When an ordered substitutional alloy with Pd occupying 1/16 of the W sites in wolfram (W) in Im-3m (W₁₅Pd (Pm-3m), neutral cell, [100] uniaxial tension with lateral and shear stresses relaxed) is calculated with PBEsol, the true tensile stress (at 1% tensile strain) is 3.34 GPa, the true tensile stress (at 2.5% tensile strain) is 7.86 GPa, the true tensile stress (at 5% tensile strain) is 14.3 GPa, the true tensile stress (at 7.5% tensile strain) is 19.0 GPa, the true tensile stress (at 10% tensile strain) is 21.4 GPa and the true tensile stress (at 12.5% tensile strain) is 21.9 GPa.

When Al3Sc in Pm-3m (L12 structure, under a constant hydrostatic pressure of 4 GPa, in tension along [111], other stresses relaxed, stress and strain counted from the hydrostatic state) is calculated with RPBE, the true tensile stress (at 1% tensile strain) is 1.90 GPa, the true tensile stress (at 2.5% tensile strain) is 4.46 GPa, the true tensile stress (at 5% tensile strain) is 8.05 GPa, the true tensile stress (at 7.5% tensile strain) is 10.9 GPa, the true tensile stress (at 10% tensile strain) is 13.3 GPa and the true tensile stress (at 12.5% tensile strain) is 15.2 GPa.

When an ordered substitutional alloy with S occupying 1/8 of the N sites in titanium(III) nitride (TiN) in Fm-3m (neutral Ti8N7S cell of symmetry Fm-3m, in tension along [100], other stresses relaxed) is calculated with r²SCAN, the true tensile stress (at 1% tensile strain) is 4.88 GPa, the true tensile stress (at 2.5% tensile strain) is 11.2 GPa, the true tensile stress (at 5% tensile strain) is 19.5 GPa, the true tensile stress (at 7.5% tensile strain) is 25.3 GPa, the true tensile stress (at 10% tensile strain) is 28.3 GPa and the true tensile stress (at 12.5% tensile strain) is 29.2 GPa.

We ran r²SCAN on barium zirconium oxide (BaZrO₃) in Pm-3m (cubic perovskite, uniaxial tension along [111], lateral stresses relaxed) (remark: past the first instability in r2SCAN) and found that its true tensile stress (at 22.5% tensile strain) is 37.8 GPa, its true tensile stress (at 25% tensile strain) is 40.6 GPa, its true tensile stress (at 27.5% tensile strain) is 43.2 GPa, its true tensile stress (at 30% tensile strain) is 45.5 GPa, its true tensile stress (at 32.5% tensile strain) is 47.6 GPa and its true tensile stress (at 35% tensile strain) is 49.4 GPa.

When AlN in F-43m (in tension along [111], other stresses relaxed) is calculated with PBEsol, the true tensile stress (at 1% tensile strain) is 4.14 GPa, the true tensile stress (at 2.5% tensile strain) is 10.2 GPa, the true tensile stress (at 5% tensile strain) is 19.7 GPa, the true tensile stress (at 7.5% tensile strain) is 28.2 GPa, the true tensile stress (at 10% tensile strain) is 35.2 GPa and the true tensile stress (at 12.5% tensile strain) is 39.9 GPa.

When indium monoarsenide (InAs) in F-43m (relaxed [100] tensile loading at a fixed hydrostatic pressure of −2 GPa, stress and strain measured from equilibrium at that pressure) is calculated with RPBE, the true tensile stress (at 15% tensile strain) is 6.55 GPa, the true tensile stress (at 17.5% tensile strain) is 7.43 GPa, the true tensile stress (at 20% tensile strain) is 8.18 GPa, the true tensile stress (at 22.5% tensile strain) is 8.81 GPa, the true tensile stress (at 25% tensile strain) is 9.27 GPa and the true tensile stress (at 27.5% tensile strain) is 9.59 GPa.

When trisilicon tetranitride (Si₃N₄) in P31c (α-Si₃N₄ structure type, [2-1-10] uniaxial tensile loading, transverse and shear stresses relaxed) is calculated with r²SCAN, the true tensile stress (at 15% tensile strain) is 47.5 GPa, the true tensile stress (at 17.5% tensile strain) is 52.2 GPa, the true tensile stress (at 18.4% tensile strain) is 52.9 GPa, the true tensile stress (at 18.8% tensile strain) is 53.0 GPa and the true tensile stress (at 19.1% tensile strain) is 52.8 GPa.

When boron monoarsenide (BAs) in F-43m (uniaxial tension along [111] superimposed on a constant hydrostatic pressure of 8 GPa, other stress components relaxed, stress and strain relative to the hydrostatic state) is calculated with r²SCAN, the true tensile stress (at 15% tensile strain) is 36.8 GPa, the true tensile stress (at 17.5% tensile strain) is 37.2 GPa, the true tensile stress (at 18.8% tensile strain) is 36.5 GPa and the true tensile stress (at 20% tensile strain) is 35.4 GPa.